Simulation summary

At the the study of adsorption in HSE06 (starting from r²SCAN+rVV10's structures) level, a (101)-oriented surface of Ga2Ag2Te3Se (C2, #5) shows a CO adsorption energy (HSE06) of -0.17 eV. At the r²SCAN+rVV10 level, BiRu4Sc3 (Im-3m, #229) shows an E_form of -0.49 eV atom⁻¹. At the r²SCAN+rVV10 level, Ag3InF6 (P21/c) shows an electron effective mass for density of states calculations of 0.45 mₑ, a valence-band DOS effective mass of 20.66 mₑ, a minimum energy separation to the next conduction band for states near the CBM of 2.68 eV, a m*_e along the lightest axis of 0.43 mₑ, a largest principal value of the conduction-band effective mass tensor of 0.49 mₑ and an absolute CBM offset between spin channels of 0.00 eV. At the r²SCAN+rVV10 level, Ga2PbS4 (Fddd, #70) shows an atomic volume of 23.0 Å³ per atom. At the HSE06 level, Ag2SiTe3 (Imm2) shows an E_form of -0.14 eV atom⁻¹. At the r²SCAN+U (on a learned potential's structures, which DFT didn't relax again where its forces were small, with any size correction from that potential's own relaxations) level, ilmenite-type MnGeO3 (R-3, #148) (ion: Cu, by: interstitial, directions: 1) shows a copper interstitial migration energy along the most favorable pathway of 1.30 eV. At the r²SCAN level, Ti8O15 (C2/m, #12) shows a G of 50 GPa and an elastic modulus (E) of 125 GPa. At the r²SCAN level, RhMg4LiF12 (I41md, #109) shows an atomic volume of 11.0 Å³ per atom. At the r²SCAN+rVV10 level, Be3HgTe4 (P-4m2, #115) shows a density of 6.09 g/cm3, an energy relative to competing phases of 40 meV atom⁻¹ and an E_coh per atom of 3.15 eV atom⁻¹. At the r²SCAN level, Pd17La3Sr4 (P-43m, #215) shows a density of 9.06 g/cm3, an energy relative to competing phases of 59 meV atom⁻¹, an E_coh per atom of 4.38 eV atom⁻¹ and a density of states at the Fermi energy of 0.40 per eV per atom. According to r²SCAN+rVV10, the (130) surface of Ba4InO (Cmcm) (remark: perhaps lowered by a distortion) has a γ_surf of 0.49 J/m2. At the r²SCANh level, Ta16Ca7TeO48 (I4/mmm, #139) shows a net spin moment of 0.00 μB/atom. According to r²SCAN, CuTe (P3m1, #156) has a G of 13 GPa and an elastic modulus (E) of 36 GPa. According to r²SCAN, He at an interstitial site in Ta3Lu6C8 (P-31m, #162) (remark: in a cell of 17 atoms) has a He binding energy (one added atom) of -1.06 eV and an excess volume of the cell with one added He atom over the pristine cell of 2.9 Å3. At the r²SCAN level, MoMn3CoN5 (P63mc, #186) shows a maximum magnetic moment on an individual atom of 3.54 μ_B, a saturation magnetic polarisation J_s of 0.00 T, a Fermi-level spin polarization magnitude of 0.00 % and an energy of the lowest non-ferromagnetic order relative to the ferromagnetic state of -125 meV per magnetic atom. At the r²SCAN+U level, W4Sc9O26 (C2/m, #12) (remark: the magnetic order is undecided) shows a maximum magnetic moment on an individual atom of 0.44 μ_B, a saturation magnetic polarisation J_s of 0.03 T and an energy of the lowest non-ferromagnetic order relative to the ferromagnetic state of 0.0 meV per magnetic atom.